At the PET-OMat-S (machine-learned potential) level, TaCrAlC (space group P63mc) shows a ΔEf of -0.3 eV atom⁻¹.
According to DFT-PBEsol, CsLiTeBr5Cl (space group P1) has a ΔEf of -1.2 eV atom⁻¹.